cubic barium difluoride in #225 was studied in WC, where its mean electron effective mass equals 0.48 m_e. Within DFT (PBE), antifluorite Li2Se in Fm-3m (-0.8% uniaxial strain along [001]) (remark: doubtful) is found to have a mean electron effective mass of 0.38 m_e. Within DFT (PBE), ordered Mg₀.₅Zn₀.₅Se in #156 (under biaxial strain of -0.5% in the (0001) plane) is found to have a mean electron effective mass of 0.13 m_e. Within mBJ, B₃P₂N in #44 is found to have a mean electron effective mass of 0.41 m_e. Within non-SCC DFTB (tight binding), cubic boron nitride ((001) plane strained biaxially by +2%, remaining dimensions unchanged) is found to have a mean electron effective mass of 0.58 m_e. cubic zinc(II) sulfide was studied in AM05, where its mean electron effective mass equals 0.17 m_e. Experimentally, it has an electron mass of 0.34 m_e (zincblende, average mass at zone centre). Within WC, zinc-blende aluminium arsenide (external pressure of 1 GPa) is found to have a mean electron effective mass of 0.31 m_e. Experiment gives AlAs (F-43m) at ambient pressure an electron mass of 0.35 m_e (density-of-states, approximate). zinc-blende Si₀.₅Ge₀.₅ in #216 (external pressure of 2 GPa) was studied in DFT-LDA, where its mean electron effective mass equals 0.26 m_e. Within DFT (PBEsol), antifluorite disodium sulfide in #225 is found to have a mean electron effective mass of 0.28 m_e. rhombohedral aluminium carbide (external pressure of 10 GPa) was studied in DFT (PBEsol), where its mean electron effective mass equals 0.34 m_e. Within DFT (PBE), zinc-blende aluminium phosphide in #216 (under biaxial strain of -1.5% in the (001) plane) is found to have a mean electron effective mass of 0.33 m_e. rutile-type silicon dioxide (uniaxially strained by -3.6% along [110]) was studied in GLLB-SC, where its mean electron effective mass equals 0.46 m_e. Measurements on SiO2 (amorphous) find an electron mass of 0.5 m_e (film, tunnelling effective mass, thermally grown thin oxide, Fowler-Nordheim tunnelling). B2AsSb in R3m (-1.5% uniaxial strain along [0001]) was studied in r2SCAN meta-GGA, where its mean electron effective mass equals 0.30 m_e. LiBaAs in #187 (external pressure of 1 GPa) was studied in WC, where its mean electron effective mass equals 0.11 m_e. Within rev-vdW-DF2, zinc-blende indium(III) phosphide is found to have a mean electron effective mass of 0.03 m_e. Experimentally, it has an electron mass of 0.078 m_e (Γ valley). Within GLLB-SC, cubic BAs in F-43m (+3% biaxial strain in the (001) plane, other dimensions held) is found to have a mean electron effective mass of 0.30 m_e. ordered In₀.₅Al₀.₅N in #160 (under biaxial strain of +1.5% in the (0001) plane) was studied in DFT (PBEsol), where its mean electron effective mass equals 0.12 m_e. ordered Ga₀.₇₅Al₀.₂₅N in #121 was studied in DFT (PBEsol), where its mean electron effective mass equals 0.21 m_e. ZnO in F-43m (-1% biaxial strain in the (001) plane) was studied in DFT (PBE), where its mean electron effective mass equals 0.13 m_e. When unstrained ZnO (P63mc) is measured, the electron mass is 0.29 m_e. rock-salt strontium sulphide (uniaxial ε_[111] = +2.4%, ε⊥ = 0) was studied in DFT-LDA, where its mean electron effective mass equals 0.39 m_e. KRhO₂ in #166 was studied in mBJ (remark: doubtful), where its mean electron effective mass equals 3.11 m_e. Within DFT (PBEsol), InB₂N₂P in #156 is found to have a mean electron effective mass of 0.22 m_e. GaYN₂ in #115 was studied in DFT (PBE), where its mean electron effective mass equals 0.23 m_e. Within revPBE, anatase titania is found to have a mean electron effective mass of 0.59 m_e. In the lab, TiO2 (I41/amd) shows an electron mass of 1 m_e (anatase, approximate). Within DFT (PBEsol), antifluorite Rb2S in Fm-3m (-1.6% biaxial strain in the (001) plane) is found to have a mean electron effective mass of 0.33 m_e. Within DFT-LDA, ordered AlP₀.₂₅As₀.₇₅ in #160 is found to have a mean electron effective mass of 0.36 m_e. ZrPtGe in #216 was studied in DFT (PBE), where its mean electron effective mass equals 1.12 m_e. Within MS2, zinc-blende gallium(III) phosphide (external pressure of 0.5 GPa) is found to have a mean electron effective mass of 0.33 m_e. In the lab, GaP (F-43m) shows an electron mass of 0.25 m_e (n-type, cyclotron mass, B along [100], pulsed-field cyclotron resonance). CaZnSe₂ in #156 was studied in DFT (PBEsol), where its mean electron effective mass equals 0.14 m_e. Within DFT (PBEsol), GaAl₂P₂As in #156 ((0001) plane strained biaxially by +3%, remaining dimensions unchanged) is found to have a mean electron effective mass of 0.12 m_e. B₂PSb in #160 (uniaxially strained by +1.5% along [0001]) was studied in DFT (PBEsol) (remark: doubtful: the gap is so narrow that the bands may be inverted), where its mean electron effective mass equals 0.31 m_e. Within DFT (PBEsol), AlB₂N₂P in #119 (under biaxial strain of +1.2% in the (001) plane) is found to have a mean electron effective mass of 0.34 m_e.